Calculated properties

crystal & system & method & remark & result \\
\hline
Ru(0001), with a full layer of H in fcc hollows & surface Ru atom (bonded to 2 H and 9 Ru; level with the adsorbate-free surface's top heavy atom; one of 3 alike) beside reacted Ti(NMe2)4 (turned into C8H25N4Ti (with H from the slab, with no bond to the surface)), coverage 0.99 per nm² & r²SCAN on r²SCAN+rVV10 geometries & other products may be lower & Bader charge of Ru (ground state) 0.07 e; Bader charge of Ru (with the core hole, counting its charge) -0.23 e \\
interstitial Ru in porous organosilicate glass (SiCOH) (methyl:Si ratio 2:3) & q = +1, average of the lowest-energy sites of the cells & r²SCAN & the glass is a bond-switching model & Bader charge of Ru 0.78 e; net spin moment 3 μB \\